{"compound": "Ba2Mo2NO5", "space_group": "P4/mmm", "method": "r²SCAN", "N(E) within ~0.2 eV of E_F [states/eV per atom]": 0.255}
{"compound": "SnV2S5Te", "space_group": "P3m1", "method": "PBEsol+SOC", "calculated band gap [eV]": 0.00}
{"compound": "C5FeO5", "space_group": "C2/c", "system": "-2.4% biaxial strain in the (100) plane", "method": "HSE06+D3", "longest C–neighbour distance in the first coordination sphere [angstrom]": 1.146}
{"compound": "Ta2GaC MAX phase", "space_group": "P6_3/mmc", "system": "at 8 gigapascals", "measured": "Ta2GaC (MAX phase, P63/mmc) at ambient pressure: a = 3.1, c = 13.57 Å; Ta2GaC (P63/mmc) at ambient pressure: density 13.05 g/cm³ (theoretical density from lattice parameters)", "method": "r²SCAN", "a [angstrom]": 3.069, "c-axis length [angstrom]": 13.45, "ρ [g cm⁻³]": 13.44, "mean nearest-neighbor separation [angstrom]": 2.313, "shortest Ta–neighbor distance in the first coordination shell [angstrom]": 2.162, "longest Ta–neighbour distance in the first coordination sphere [angstrom]": 2.162}
{"compound": "Mn5B2Ga", "space_group": "I4/mcm", "method": "SevenNet-0 (machine-learned potential)", "C44 [GPa]": 54.77, "Poisson's ratio (Voigt–Reuss–Hill average)": 0.359, "longitudinal acoustic velocity (polycrystalline average) [km s⁻¹]": 5.828, "transverse sound velocity v_t of the polycrystalline aggregate [km s⁻¹]": 2.736, "θ_D^el [K]": 418.7}
{"compound": "La5SeP4", "space_group": "R-3m", "method": "HSE", "V/N [Å³/atom]": 27.7}
{"compound": "CaWS4", "space_group": "I4_1/a", "method": "GGA-PBEsol", "formation energy per atom [eV atom⁻¹]": -0.88}
{"compound": "PbGeSi", "space_group": "P-3m1", "system": "+2.4% (0001) biaxial strain", "method": "WC", "calculated band gap [eV]": 0.00}